Calculated properties

Task: estimate the PBEsol on HSE06 geometries result for an N vacancy with added O (charge -1; 1.4 Å into the GaN from the interface at the Ga face (0001) of GaN; nearest its centre are O at 0.0 Å, Ga at 1.9 Å and Ga at 1.9 Å) in a stack of SiO2/GaN stack with interfaces on the polar GaN faces (remark: atoms' shifts narrowly missed their lab check; one small model of the interface).
Answer: initial-state N 1s binding-energy shift caused by the defect (one atom 3.2 Å from the defect's centre, the lower in value of 2 sorts there) -0.42 eV, initial-state N 1s binding-energy shift caused by the defect (one atom 3.2 Å from the defect's centre, the higher in value of 2 sorts there) -0.20 eV, initial-state O 1s binding-energy shift caused by the defect (one atom 3.3 Å from the defect's centre) -0.29 eV, initial-state N 1s binding-energy shift caused by the defect (one atom 3.3 Å from the defect's centre) -0.32 eV, initial-state Ga 2p binding-energy shift caused by the defect (one atom 3.4 Å from the defect's centre) -0.26 eV and initial-state N 1s binding-energy shift caused by the defect (one atom 3.4 Å from the defect's centre) -0.74 eV